First-principles data

Calculations on IrCoCrW [Pmmm] with r²SCAN yield a NN Co–Ir separation of 2.64 Å and a NN W–Cr separation of 2.64 Å.

Calculations on orthorhombic Ta2CuO6 with r²SCAN+U yield a NN Ta–O separation of 1.92 Å and a NN Cu–O separation of 1.97 Å.

With r²SCAN, we obtain for CuNi3 [R-3m] a shortest Ni–Ni bond length of 2.45 Å and a shortest Cu–Cu bond length of 2.47 Å.

With r²SCAN, we obtain for V12IrGe3 [Pmmm] a shortest V–V bond length of 2.26 Å, a NN V–Ge separation of 2.62 Å and a NN V–Ir separation of 2.62 Å.

With r²SCAN+rVV10, we obtain for Bi2SrTe4 [Cmcm] a NN Bi–Te separation of 3.04 Å and a NN Sr–Te separation of 3.24 Å.

With r²SCAN, we obtain for SnRhCoHf [F-43m] a NN Co–Sn separation of 2.76 Å, a NN Hf–Co separation of 2.76 Å and a NN Hf–Rh separation of 2.76 Å.

With r²SCAN, we obtain for RuCuSrO5 [C2/c] a NN Cu–O separation of 1.85 Å, a NN Ru–O separation of 1.90 Å and a NN Sr–O separation of 2.50 Å.

With r²SCAN, we obtain for AlGa3Zn4Ba2 [P-4m2] a NN Zn–Ga separation of 2.62 Å, a NN Zn–Al separation of 2.66 Å and a NN Ba–Ga separation of 3.43 Å.